Simulation summary

TaNiAs (Pnma), r2SCAN structure, axes b < a < c / GGA-PBEsol / ballistic-limit conductance per cross-sectional area, current crossing the (001) plane 0.154 ×10¹⁵ S/m² / ballistic-limit conductance per cross-sectional area, current crossing the (100) plane 0.158 ×10¹⁵ S/m² / ballistic-limit conductance per cross-sectional area, current crossing the (010) plane 0.152 ×10¹⁵ S/m² / ballistic-limit conductance per cross-sectional area, current crossing the (110) plane 0.156 ×10¹⁵ S/m² / ballistic-limit conductance per cross-sectional area, current crossing the (101) plane 0.162 ×10¹⁵ S/m² / ballistic-limit conductance per cross-sectional area, current crossing the (011) plane 0.152 ×10¹⁵ S/m²
InGaZnO₄ with an amorphous structure, O atom (bonded to 1 In and 2 Ga; 3.88 Å from the defect) at interstitial H (charge +1; as a hydroxyl; nearest metals Ga at 2.4 Å, Zn at 2.5 Å, Zn at 2.7 Å, Zn at 2.8 Å and Ga at 2.9 Å) / r²SCAN (remark: such values missed their lab check; a learned potential made the glass; includes a lasting rearrangement of the glass) / C_Q (e²qQ/h) of ¹⁷O 5.60 MHz / quadrupole asymmetry parameter η 0.40